DFT results

Crystal  Space group  Theory  Volume [Å³/atom]
orthorhombic Sr2Pd4BiAsP2  #38  SevenNet-0 (machine-learned potential)  21.1